Computed values

* bare Pd(111) surface, ordered monolayer of the carboxylic acid C5H10O2 (R-COOH → RCOO* + ½ H2, R = butyl), areal density 4.36 nm⁻², 2-molecule supercell: rev-vdW-DF2 (remark: not checked against measurements; r2SCAN+rVV10's magnetism here may be an artefact) reaction energy per molecule (from the uncoated surface and the gas, negative if favourable) -0.64 eV, reaction energy per area (from the uncoated surface and the gas, negative if favourable) -2.8 eV/nm², work function of the uncoated surface 5.56 eV
* reactant complex of the gas-phase protolysis SiH2(N(CH3)2)(OH) + H2O → SiH(N(CH3)2)(OH)2 + H2, spin multiplicity 1: PW6B95-D3(BJ)//ωB97X-D3(BJ) (remark: not checked against measurements) enthalpy at 298 K relative to the separated reactants -23.1 kJ/mol
* CH3CH2CH2CH3 adsorbed on Rh(100): optB88-vdW//rev-vdW-DF2 (remark: the same calculation in rev-vdW-DF2 missed its lab check) adsorption energy (negative if bound) -0.64 eV, formation energy (against CH4(g) and H2(g)) 1.31 eV
* reaction of Al(CH3CH(CH2)CH3)3F* with RuF4* to give Al(CH3CH(CH2)CH3)2F* and Ru(CH3CH(CH2)CH3)F4* on the Al/Ru-terminated (110) surface of RuAl: rev-vdW-DF2 (remark: this method puts whole depositions too far uphill) reaction energy (each species adsorbed separately) -0.62 eV
* cubic BeTe (F-43m), fully relaxed (111)[-1-12] shear deformation: RPBE (remark: the same calculation in r2SCAN missed its lab check) ideal shear strength (first peak of the true stress) 9.69 GPa
* bilayer of PtSSe (Se-Pt-S from the bottom) on H-MoTe2 in AbA BaC stacking, stacking listed bottom to top, anions in uppercase, layers strained to a common in-plane lattice constant: r2SCAN+rVV10 (remark: not checked against measurements) interlayer spacing between the facing atomic planes 3.366 Å, electrostatic potential step (vacuum above minus below) -835.9 mV, interlayer shear mode of rigid layers 14.9 cm-1, interlayer breathing mode of rigid layers 25.5 cm-1, electron transfer from the lower layer to the upper 3.47 ×10¹² cm⁻²
* 4H-SiC (P63mc), S on C's site next to Ti on Si's site, 4H polytype, charge 0, spin 1, on the quasi-cubic site of C and the quasi-cubic site of Si, about C3v symmetry, nucleus: Si with 4 C at 1.81 to 1.91 Å, 3.17 Å from the atom with the most spin, mean of 6 alike: DD-PBE0 on HSE06 geometries net spin on the atom (in its Voronoi cell) 0.017 electrons
* hexagonal V2AlC (P63/mmc), vacancy-mediated migration of zinc, substitutional on the Al site, paired with V_Al: optB86b-vdW on r2SCAN geometries (remark: not checked against measurements) solute-vacancy binding energy (positive if they attract) -0.05 eV